Computed values

Crystal  Space group  System  Method  Remark  Result
Nb4Co3Rh  Fmm2  -  mBEEF  -  DOS near E_F (about ±0.4 eV) 0.993 states/eV per atom
ordered In1.5Ga1.5S4  Imm2  neutral gallium vacancy (6-fold site), 28-atom host supercell  r2SCAN+SOC  -  DOS near E_F (about ±0.4 eV) 0.096 states/eV per atom
A15 Ta3Au  -  -  rev-vdW-DF2  -  DOS near E_F (about ±0.4 eV) 1.109 states/eV per atom
NiAs-type TiSe  P63/mmc  Ge substituting for Ti, 1 in 18  GAM  doubtful: it relaxed to a cell whose proportions differ from the given one's by over 8%  DOS near E_F (about ±0.4 eV) 0.624 states/eV per atom
HfTa2V3C6  P4mm  -  r2SCAN+SOC  -  DOS near E_F (about ±0.4 eV) 0.476 states/eV per atom
W2B  I4/mcm  -  HISS  -  DOS near E_F (about ±0.4 eV) 0.379 states/eV per atom
Nb9Pd25Au2  Immm  mid pair  r2SCAN  -  DOS near E_F (about ±0.4 eV) 0.493 states/eV per atom; binding energy E_b of the defect pair (negative for attraction) -0.009 eV
Sr2Zn4AlSn3  P-4m2  -  r2SCAN  -  DOS near E_F (about ±0.4 eV) 0.218 states/eV per atom
Hf5Si3  P-31m  palladium at the hafnium position (15-fold site), 1/30 substitution  PBEsol  -  DOS near E_F (about ±0.4 eV) 0.505 states/eV per atom
LaSnO  P4/nmm  -  HSE12s  -  DOS near E_F (about ±0.4 eV) 0.198 states/eV per atom
D011 NiAl3  -  manganese at the nickel position, 1/8 substitution  r2SCAN  -  DOS near E_F (about ±0.4 eV) 0.327 states/eV per atom
IrAl3  Cmcm  -  SOGGA11  -  DOS near E_F (about ±0.4 eV) 0.213 states/eV per atom
MgPtTe  F-43m  iodine at the tellurium position, 1/8 substitution  PBEsol  -  DOS near E_F (about ±0.4 eV) 0.236 states/eV per atom
ScAsTe  P4/nmm  -  BEEF-vdW  -  DOS near E_F (about ±0.4 eV) 0.322 states/eV per atom
Bi10Te3  R-3m  neutral bismuth-on-tellurium antisite (6-fold site), 52-atom host supercell  r2SCAN+D3(BJ)  -  DOS near E_F (about ±0.4 eV) 0.163 states/eV per atom
La8Ge3AsTe4  R-3m  -  LDA  -  DOS near E_F (about ±0.4 eV) 0.271 states/eV per atom